O$_{3}$ on the clean TiO$_{2}$-terminated tetragonal SrTiO$_{3}$(001) surface, undissociated, 0.83 molecules/nm² by r²SCAN+rVV10 (remark: the gap nearly closes, so it's sensitive to the cell and method; the real surface's reconstruction is left out) -> adsorption-induced deformation energy of the surface 1.03 eV, adsorbate deformation energy 0.34 eV, interaction term of the adsorption energy, with adsorbate and surface in their deformed geometries -2.57 eV, nonlocal vdW term of the adsorption energy -0.20 eV, ΔZPVE upon adsorption 0.03 eV, maximum adsorbate vibrational wavenumber (harmonic approximation) 1068 cm^-1
TaCl5 adsorbed on GaN(0001), with OH on three in four of the top Ga atoms and H2O on the rest, coverage 0.95 per nm², intact by r²SCAN+rVV10 (remark: the slab has an unscreened polarization field; the surface is metastable, as it has a lower form; a bond of the surface opens) -> adsorption-induced deformation energy of the surface 2.84 eV, adsorbate deformation energy 1.93 eV, interaction term of the adsorption energy, with adsorbate and surface in their deformed geometries -6.68 eV, nonlocal vdW term of the adsorption energy -0.55 eV, ΔZPVE upon adsorption 0.03 eV, maximum adsorbate vibrational wavenumber (harmonic approximation) 365 cm^-1